[r²SCAN] rhombohedral Ga13CN [R3m, rhombohedral]: density = 5.388 g/cm³, mean NN distance = 2.125 Å, a-axis length = 7.483 Å, unit-cell parameter c = 17.78 Å, average distance from C to its 4 nearest neighbors = 1.962 Å, average distance from N to its 4 nearest neighbors = 1.965 Å
[r²SCAN] Cu2ZnSnSe4 [I-42m], Al substituting for Cu, 1 in 8: substitutional energy = -0.1 eV
[DD-RSH-CAM] monoclinic ZnAlSbTe [Cm, monoclinic]: calculated bandgap energy = 2.1 eV
[HSE12s] Ta8Sn [I4/mmm]: average DOS within approximately ±0.2 eV of the Fermi level = 0.816 states/eV per atom
[BEEF-vdW] monoclinic Ag5Cu4 [C2/m, monoclinic], Ni_Ag defect (site 2 of 3), 1 out of 20 (remark: doubtful: it includes the strain energy of another functional's geometry): substitutional energy = 0.5 eV
[PBEsol+DMFT] Pt4CoNi3Ga4 [P-1]: highest long-lived on-site d-electron moment in the paramagnetic (PM) phase = 1.132 μ_B, maximum equal-time d-shell moment = 1.670 μ_B, ratio of the quasiparticle effective mass to the band mass = 2.237
[SOGGA] Fe9Se2S6 [I4/mmm]: magnetization M = 0.5 μ_B/atom
[PBEsol] tetragonal LiRaAgAs2 [I-4m2, tetragonal]: average DOS within approximately ±0.2 eV of the Fermi level = 0.210 states/eV per atom, G_VRH = 34.10 GPa, Young's modulus (Voigt–Reuss–Hill average) = 84.59 GPa, second-order elastic constant C11 = 106.0 GPa, second-order elastic constant C12 = 25.27 GPa, second-order elastic constant C13 = 37.81 GPa